Calculations on InP:Cd (F-43m, N_Cd = 6.1×10²⁰ cm⁻³, 3.12% of In sites) (neutral dopant repeated periodically, cell clamped at the dopant-free r2SCAN+rVV10 lattice, SO coupling ignored) with HSE06 on r²SCAN geometries (remark: not checked against measurements) yield a valence-band shift ΔEv relative to the undoped crystal, aligned at the host cores of 0.096 eV, a Bloch character retained by the valence band edge of 97 %, a Cd character of the VBM of 2.0 %, a dopant-induced CB edge shift (host-core reference) of 0.060 eV, a Bloch character retained by the conduction band edge of 99 % and a Cd share of the CB edge of 0.7 %.
With TASK on r²SCAN geometries, we obtain for Si3Ge:Sn (P-4m2, [Sn] = 1.9×10²⁰ cm⁻³, 1.56% of Ge sites) (ordered alloy phase, periodic dopants in the neutral charge state, undoped r2SCAN lattice vectors, spin-orbit effects omitted) (remark: not checked against measurements) a valence-band shift ΔEv relative to the undoped crystal, aligned at the host cores of 0.008 eV, a Bloch character retained by the valence band edge of 99 %, a Sn character of the VBM of 1.0 %, a dopant-induced CB edge shift (host-core reference) of -0.002 eV, a Bloch character retained by the conduction band edge of 100 % and a Sn share of the CB edge of 0.7 %.
Calculations on Sn-substituted In2O3 (Ia-3, 6.25% of the In sublattice, dopant concentration 1.9×10²¹ cm⁻³) (neutral dopant in a periodic supercell, site coordinated by 6 O, undoped r2SCAN lattice parameters, site symmetry -3, without SOC) with LAK on r²SCAN geometries (remark: not checked against measurements; another form is close in energy, and other methods may prefer it) yield a valence-band shift ΔEv relative to the undoped crystal, aligned at the host cores of -0.082 eV, a Bloch character retained by the valence band edge of 95 %, a Sn character of the VBM of 0.4 %, a dopant-induced CB edge shift (host-core reference) of -0.142 eV, a Bloch character retained by the conduction band edge of 98 % and a Sn share of the CB edge of 4.6 %.
Calculations on ZnO (hexagonal, P63mc) with 6.25% Ti occupancy on the Zn site (2.6×10²¹ cm⁻³) (regularly spaced neutral dopants, constrained to the pristine r2SCAN cell, no SO coupling) with r²SCAN (remark: not checked against measurements) yield a valence-band shift ΔEv relative to the undoped crystal, aligned at the host cores of -0.018 eV, a Bloch character retained by the valence band edge of 73 %, a Ti character of the VBM of 0.2 %, a valence band edge spin splitting (minority minus majority) of 0.002 eV, a dopant-induced CB edge shift (host-core reference) of -0.001 eV and a Bloch character retained by the conduction band edge of 96 %.
Calculations on As-doped Ge (Fd-3m, 8.1×10²⁰ cm⁻³, 1.85 at.% substitutional As) (regularly spaced neutral dopants, constrained to the pristine r2SCAN cell, no SO coupling, CBM assigned to the L point) with TASK on r²SCAN geometries (remark: not checked against measurements) yield a valence-band shift ΔEv relative to the undoped crystal, aligned at the host cores of -0.071 eV, a Bloch character retained by the valence band edge of 99 %, an As character of the VBM of 1.5 %, a dopant-induced CB edge shift (host-core reference) of -0.139 eV, a Bloch character retained by the conduction band edge of 91 % and an As share of the CB edge of 5.3 %.
With HSE06 on r²SCAN geometries, we obtain for GaAs (F-43m) with Mg on 3.12% of the Ga sites (6.9×10²⁰ cm⁻³) (periodic array of neutral dopants, at the undoped r2SCAN lattice, no spin-orbit coupling) (remark: not checked against measurements) a valence-band shift ΔEv relative to the undoped crystal, aligned at the host cores of 0.073 eV, a Bloch character retained by the valence band edge of 98 %, a Mg character of the VBM of 0.4 %, a dopant-induced CB edge shift (host-core reference) of 0.069 eV, a Bloch character retained by the conduction band edge of 93 % and a Mg share of the CB edge of 0.1 %.
Calculations on P-4m2 Si3Ge doped with 1.5×10²¹ cm⁻³ Sn (4.17% of the Si sites) (ordered alloy, periodic array of neutral dopants, site beside 2 Si and 2 Ge, at the undoped r2SCAN lattice, site symmetry mm2, no spin-orbit coupling) with r²SCAN (remark: not checked against measurements; another form is close in energy, and other methods may prefer it) yield a valence-band shift ΔEv relative to the undoped crystal, aligned at the host cores of 0.061 eV, a Bloch character retained by the valence band edge of 96 %, a Sn character of the VBM of 6.9 %, a dopant-induced CB edge shift (host-core reference) of -0.002 eV, a Bloch character retained by the conduction band edge of 97 % and a Sn share of the CB edge of 2.9 %.
With TASK on r²SCAN geometries, we obtain for heavily doped InGaZnO4 (R3m) in which 1.4×10²¹ zirconium atoms per cm³ replace 11.1% of the gallium atoms (gallium and zinc occupying different crystal layers, neutral dopant superlattice, r2SCAN cell parameters of the undoped host, SOC excluded) (remark: not checked against measurements) a valence-band shift ΔEv relative to the undoped crystal, aligned at the host cores of -0.064 eV, a Bloch character retained by the valence band edge of 96 %, a Zr character of the VBM of 0.2 %, a dopant-induced CB edge shift (host-core reference) of 0.022 eV, a Bloch character retained by the conduction band edge of 96 % and a Zr share of the CB edge of 0.8 %.
With r²SCAN, we obtain for ZnO (hexagonal, P63mc) with 2.78% Cd occupancy on the Zn site (1.2×10²¹ cm⁻³) (regularly spaced neutral dopants, constrained to the pristine r2SCAN cell, no SO coupling) (remark: not checked against measurements) a valence-band shift ΔEv relative to the undoped crystal, aligned at the host cores of 0.020 eV, a Bloch character retained by the valence band edge of 97 %, a Cd character of the VBM of 0.8 %, a dopant-induced CB edge shift (host-core reference) of -0.029 eV, a Bloch character retained by the conduction band edge of 100 % and a Cd share of the CB edge of 3.2 %.
Calculations on InGaZnO4 (R3m) with Sc on 25% of the In sites (3.1×10²¹ cm⁻³) (crystal with Ga and Zn in separate layers, periodic array of neutral dopants, at the undoped r2SCAN lattice, no spin-orbit coupling) with TASK on r²SCAN geometries (remark: not checked against measurements) yield a valence-band shift ΔEv relative to the undoped crystal, aligned at the host cores of 0.000 eV, a Bloch character retained by the valence band edge of 99 %, a Sc character of the VBM of 0.1 %, a dopant-induced CB edge shift (host-core reference) of 0.293 eV, a Bloch character retained by the conduction band edge of 95 % and a Sc share of the CB edge of 1.3 %.
With TASK on r²SCAN geometries, we obtain for Si3Ge:C (P-4m2, [C] = 3.8×10²⁰ cm⁻³, 3.12% of Ge sites) (ordered alloy phase, periodic dopants in the neutral charge state, undoped r2SCAN lattice vectors, spin-orbit effects omitted) (remark: not checked against measurements) a valence-band shift ΔEv relative to the undoped crystal, aligned at the host cores of -0.007 eV, a Bloch character retained by the valence band edge of 98 %, a C character of the VBM of 0.6 %, a dopant-induced CB edge shift (host-core reference) of -0.015 eV, a Bloch character retained by the conduction band edge of 93 % and a C share of the CB edge of 2.6 %.
Calculations on GaAs (F-43m) at 6.25% C occupancy of the Ga site (1.4×10²¹ C atoms per cm³) (regularly spaced neutral dopants, constrained to the pristine r2SCAN cell, no SO coupling) with TASK on r²SCAN geometries (remark: not checked against measurements; its carriers are neither clearly free nor bound) yield a valence-band shift ΔEv relative to the undoped crystal, aligned at the host cores of -0.038 eV, a Bloch character retained by the valence band edge of 94 %, a C character of the VBM of 1.1 % and a valence band edge spin splitting (minority minus majority) of 0.012 eV.